- Ag7AuSn2Sb2 (Fmm2, no. 42): PET-MAD-S 1.6 (machine-learned potential) volume 21 Å^3/atom
- Zr3In (P63/mmc, no. 194): PET-OMAD-S (machine-learned potential) C44 40.66 GPa, polycrystalline Poisson's ratio ν (Hill average) 0.316, polycrystalline longitudinal elastic wave velocity vl 4.553 km/s, polycrystalline transverse sound velocity 2.362 km/s, θD from the mean sound velocity 282.7 K
- SrCoO2 (P3121): PBEsol+DMFT largest screened d-shell local moment in the paramagnetic phase 2.824 μB, largest instantaneous d-shell magnetic moment 2.857 μB
- Ru2CuAl3 (Cmmm, no. 65): LDA electronic density of states near the Fermi level (within about 0.2 eV) 0.321 states/eV per atom
- CsNaMg2Sb2 (P4mm): PBEsol (remark: doubtful) εs 14
- HfTiAu2 (P4mm), -2.25% biaxial strain in the (001) plane: HSE06 electronic density of states near the Fermi level (within about 0.2 eV) 0.380 states/eV per atom, mean Fermi speed 5.774 10⁵ m/s, strain energy Es 12.19 meV/atom, direction-averaged in-plane stress σip (positive for tension) -4.679 GPa
- RuLiO3 (Pmmm, no. 47), lattice fixed to that of RuAgO3: PBEsol electronic density of states near the Fermi level (within about 0.2 eV) 0.719 states/eV per atom
- InGa6P7 (R3m, no. 160): r²SCAN+rVV10 calculated Eg^dir 1.532 eV
- Rb2InScS4 (P2/m, no. 10), lattice fixed to that of Rb2YScS4: r²SCAN+D3(BJ)-ATM (remark: without LO-TO splitting) top zone-centre optical mode 293 cm⁻¹
- LuIn2Ga2N5 (Imm2): HSE06 E_form -0.4 eV/atom
- Co4ZrTaSi4 (Cmmm, no. 65), +0.8% isotropic strain within the (001) plane: PBEsol (remark: without LO-TO splitting) top zone-centre optical mode 537 cm⁻¹
- Sc2AuAl (P4/mmm, no. 123): PET-OMat-S (machine-learned potential) E_form -0.6 eV/atom